Computed values

Within HSE06//r2SCAN+rVV10, the removal of one surface atom as SiF3(g) on initially bare Si0.5Ge0.5(100), with buckled dimers (p(2×2)), after adsorbing 4.9 HF per nm² (1.23 nm² supercell) (remark: not checked against measurements; a rebuilt layer, which a real surface needn't reach; an upper bound; one random arrangement of the alloy) is found to have a ΔE_removal at the most favorable site found, with any ligands drawn from the surface of 3.09 eV.